DFT results

perovskite cell of 8 BaTiO<sub>3</sub> units with 7 of its titanium atoms replaced by tin, one quasi-random cell, stress-free, space group Pm-3m; DD-PBE0 on r2SCAN+rVV10 geometries (remark: not checked against measurements); computed bandgap: 3.59 eV
wurtzite-type GaN with calcium substituted on 12.5% and zirconium on 12.5% of the cation sites, relaxed lattice parameters and positions (zero stress), one Ga<sub>36</sub>Ca<sub>6</sub>Zr<sub>6</sub>N<sub>48</sub> SQS, no configurational averaging; HSE06 (remark: this method missed its lab check); computed bandgap (counting any defect levels): 2.41 eV
perovskite cell of 8 SrZrO<sub>3</sub> units with 6 of its strontium atoms replaced by barium, one special quasirandom structure, stress-free, space group P21/m; HSE06 on r2SCAN+rVV10 geometries (remark: not checked against measurements; its symmetry isn't settled); computed bandgap: 4.90 eV
lutetium-doped wurtzite Al<sub>0.75</sub>Sc<sub>0.25</sub>N (4.17% of cation sites), 0 GPa, one Al<sub>34</sub>Sc<sub>12</sub>Lu<sub>2</sub>N<sub>48</sub> quasirandom supercell, lowest of the unconstrained ferroelectric switching paths found, 48 formula units; HSE06 on r2SCAN+rVV10 geometries; computed bandgap (at the transition state): 4.02 eV